{"formula": "Zr₃CoBi(001) slab", "sg": "P2₁/m, no. 11", "case": "d_slab = 13.9 Å", "xc": "MACE-MPA-0 (machine-learned potential)", "surface energy σ [J m-2]": 1.06}
{"formula": "ScAuSnS2Se", "sg": "Cmcm", "case": "(010) surface, 14.0 Å film", "xc": "PBEsol", "surface energy σ [J m-2]": 0.31}
{"formula": "Ga₃AlP₂Sb₂(112̄0) slab", "sg": "P3m1, no. 156", "case": "d_slab = 4.1 Å", "xc": "HSE06", "remark": "doubtful: it includes the strain energy of another functional's geometry", "surface energy σ [J m-2]": 0.40}
{"formula": "BaAgCrTe₃(010) slab", "sg": "P2₁/m, no. 11", "case": "d_slab = 8.5 Å", "xc": "HISS", "remark": "doubtful: it includes the strain energy of another functional's geometry", "surface energy σ [J m-2]": 0.52}